Crystal & Space group & Theory & Remark & Result \\
\hline
Y$_{3}$AgGa & No. 63 & r²SCAN & - & maximum ρλ over the transport axes 66.4 ×10⁻¹⁶ Ω m² \\
Sr2Cu(PO4)2 & C2/m & r²SCAN & - & C$_{11}$ 134 GPa; C$_{12}$ 50.5 GPa; C$_{13}$ 41.9 GPa; C$_{22}$ 198 GPa; C$_{23}$ 28.8 GPa; C$_{33}$ 110 GPa \\
Au$_{3}$In$_{2}$ & No. 164 & r²SCAN & - & maximum ρλ over the transport axes 15.2 ×10⁻¹⁶ Ω m² \\
ZrPtAu & No. 63 & r²SCAN & - & mean Zr Bader volume 12.5 Å3; mean Pt Bader volume 21.6 Å3; mean Au Bader volume 20.1 Å3 \\
CdRuF$_{6}$ & No. 148 & r²SCAN & - & energy above the ground-state hull 0.0 meV/atom; E$_{coh}$ per atom 3.76 eV per atom; crystallographic density D$_{x}$ 4.87 g/cm3 \\
Mg$_{5}$AgAu$_{2}$In$_{2}$ & No. 127 & r²SCAN & - & imaginary part of the interband dielectric function at 0.5 eV 183; imaginary part of the interband dielectric function at 0.75 eV 103; imaginary part of the interband dielectric function at 1 eV 53; imaginary part of the interband dielectric function at 1.25 eV 37; imaginary part of the interband dielectric function at 1.5 eV 25; imaginary part of the interband dielectric function at 2 eV 12 \\
HoAlTeO6 & P-31c & HSE06 & 4f levels left out & theoretical E$_{g}$ 5.58 eV \\
Ba$_{3}$Pd$_{2}$Sn$_{4}$ & No. 12 & r²SCAN & - & EFG tensor eigenvalue V$_{zz}$ for Pd 6.24 ×10²¹ V/m²; η of the EFG at Pd 0.78; unsigned quadrupole coupling constant (QCC) of Pd 99.6 MHz; position of the highest-frequency peak in the palladium NQR spectrum 27.3 MHz \\
La$_{2}$Pd$_{4}$In$_{3}$ & No. 64 & r²SCAN & - & E$_{form}$ -0.79 eV per atom \\
CoPd9Pt2 & P4/mmm & r²SCAN & - & volume 14.8 Å3/atom \\
K2Fe(SO4)2·6H2O & P21/c & r²SCAN+U & - & mean local plus induced spin moment per Fe atom 4 μB \\
NaBaLaH6 & P3 & r²SCAN & - & unsigned quadrupole coupling constant (QCC) of Ba 0.343 MHz; position of the highest-frequency peak in the barium NQR spectrum 0.172 MHz; EFG tensor eigenvalue V$_{zz}$ for La -8.09 ×10²¹ V/m²; η of the EFG at La 0.00; unsigned quadrupole coupling constant (QCC) of La 40.3 MHz; position of the highest-frequency peak in the lanthanum NQR spectrum 8.64 MHz \\
CsPmGeBr$_{6}$ & No. 149 & r²SCAN+rVV10 & 4f levels left out & energy above the ground-state hull 70 meV/atom; crystallographic density D$_{x}$ 3.82 g/cm3 \\
Sr$_{4}$CuTi$_{3}$O$_{12}$ & No. 229 & r²SCAN & - & mean Sr Bader volume 15.4 Å3; mean Cu Bader volume 7.1 Å3; mean Ti Bader volume 6.6 Å3; mean O Bader volume 12.2 Å3 \\
orthorhombic perovskite KNbO$_{3}$ & - & r²SCAN & - & occupation n_3p per K atom 6.0; band center ε_3p − E$_{VBM}$ of occupied K states -11.17 eV; occupation n_4d per Nb atom 2.6; band center ε_4d − E$_{VBM}$ of occupied Nb states -3.54 eV; occupation n_2p per O atom 4.9; band center ε_2p − E$_{VBM}$ of occupied O states -2.20 eV \\
Zn3In3Ga8 & Immm & r²SCAN & - & volume 19.1 Å3/atom \\